Q: What does ωB97X-D3(BJ) give for gaseous AlCl2(NEt2) (name: dichloro(diethylamido)aluminium)?
A: The ZPE correction is 3.915 eV.

Q: What does ωB97X-D3(BJ) give for gaseous AsOF2 (name: difluorooxoarsenic)?
A: The ZPE correction is 0.181 eV.